Computed values

At the r²SCAN+rVV10 level, the reaction Zr(OCH3)* + F* + Si(CH3)3(OCH3)(g) → Zr(OCH3)2* + SiF(CH3)3(g) at a top Zr atom (originally bonded to 6 F; already out on the surface, 6.4 Å from its lattice site) on fluorinated ($\bar{1}$11)-oriented slab of monoclinic ZrO$_2$ with 18.0 × 10¹⁴ fluorine atoms per cm² (in a rebuilt form of the surface, 1.33 nm² cell) (remark: not checked against measurements; includes a rearrangement of the surface; the surface has many rebuilt forms, and lower ones may exist; the surface is metastable, as it has a lower form) shows a reaction energy for uptake of the ligand of -0.57 eV. According to r²SCAN+rVV10, the reaction Sn* + DME(g) → Sn(DME)* (DME = 1,2-dimethoxyethane) at a top Sn atom (originally bonded to 5 O and 1 F) on fluorinated rutile SnO$_2$(110) surface with F coverage of 9.3 nm⁻² (1.29 nm² cell) (remark: not checked against measurements; a state may be metastable; sensitive to the slab's thickness) has a reaction energy for uptake of the ligand of 0.73 eV. At the RPBE//r²SCAN+rVV10 level, the reaction Hf(OCH3)3* + F* + CH3OH(g) → Hf(OCH3)4* + HF(g) at a top Hf atom (originally bonded to 6 F) on HfF$_4$ in the amorphous phase (1.39 nm² cell) (remark: not checked against measurements; a state may be metastable; one site of one small amorphous model) shows a reaction energy for uptake of the ligand of 1.05 eV. At the RPBE//r²SCAN+rVV10 level, the reaction La* + DME(g) → La(DME)* (DME = 1,2-dimethoxyethane) at a top La atom (originally bonded to 8 Cl) on LaCl3(10-10) (1.96 nm² cell) (remark: not checked against measurements) shows a reaction energy for uptake of the ligand of 0.05 eV. According to HSE06-D3(BJ)//r²SCAN+rVV10, the reaction Zr(acnac)2* + F* + Hacnac(g) → Zr(acnac)3* + HF(g) (acnac = 4-iminopent-2-en-2-olate) at a top Zr atom (originally bonded to 6 F) on ZrF$_4$ (β polymorph), (100) surface (1.54 nm² cell) (remark: not checked against measurements; a state may be metastable; crowded by its periodic images) has a reaction energy for uptake of the ligand of 1.19 eV. At the r²SCAN+rVV10 level, the reaction Ga(NMe2)2* + F* + HNMe2(g) → Ga(NMe2)3* + HF(g) at a top Ga atom (originally bonded to 3 N and 3 F) on GaN(0001) with F at three quarters of a monolayer relative to the top Ga layer (1.40 nm² cell) (remark: not checked against measurements; a state may be metastable; includes a rearrangement of the surface; the polar slab has an unscreened field) shows a reaction energy for uptake of the ligand of 1.85 eV. At the ωB97M-V//r²SCAN+rVV10 level, the reaction InCl3* + CO(g) → InCl3(CO)* at a top In atom (originally bonded to 5 O) on (111)-oriented bixbyite In$_2$O$_3$ with a clean surface (1.78 nm² cell) (remark: not checked against measurements; a state may be metastable; the last uptake includes an O atom's return to its site) shows a reaction energy for uptake of the ligand of 0.27 eV. At the r²SCAN+rVV10 level, the reaction Ag(py)* + pyridine(g) → Ag(py)2* (py = pyridine) at a top Ag atom (originally bonded to 4 Cl) on (100) AgCl surface (1.81 nm² cell) (remark: not checked against measurements; a state may be metastable; the whole slab distorted, so it may not be the real surface) shows a reaction energy for uptake of the ligand of -0.76 eV. According to r²SCAN+rVV10, the reaction Ga(SCH3)2* + F* + CH3SH(g) → Ga(SCH3)3* + HF(g) at a top Ga atom (originally bonded to 5 F) on (01$\bar{1}$2) GaF$_3$ at the fivefold site (2.01 nm² cell) (remark: not checked against measurements; a state may be metastable) has a reaction energy for uptake of the ligand of 0.84 eV.